{"formula": "LiBeN", "sg": "P4/nmm", "xc": "DFT (PBE)", "calculated band gap Eg [eV]": 3.73}
{"formula": "Pb2ZnTiO5", "sg": "P4mm", "xc": "hybrid DFT (HSE06)", "calculated band gap Eg [eV]": 1.90}